Calculated properties

Q: What does DFT-r2SCAN give for LaAu9In2 in R-3m?
A: The distance between nearest gold atoms is 2.74 angstrom, the Au–In nearest-neighbor distance is 3.21 angstrom and the La–Au nearest-neighbor distance is 3.26 angstrom.